Simulation summary

Crystal	Space group	Method	Result
RbKIn2Cl4	P2/m, No. 10	r2SCAN+rVV10 shifted to the HSE06 gap	threshold energy for direct absorption of 1 per micrometer 4.00 eV; calculated onset–gap separation (E$_{onset}$ − E$_{gap}$) 0.45 eV; threshold energy for direct absorption of 10 per micrometer 4.29 eV; α$_{direct}$ at λ = 589 nm 0.00 per μm; ideal solar cell efficiency η (thickness L = 0.5 μm, direct absorption) 0.2 %
cubic Ba$_{2}$FN	Fd$\bar{3}$m	r2SCAN shifted to the HSE06 gap	α$_{direct}$ at λ = 589 nm 0.053 per μm; ideal solar cell efficiency η (thickness L = 0.5 μm, direct absorption) 14.9 %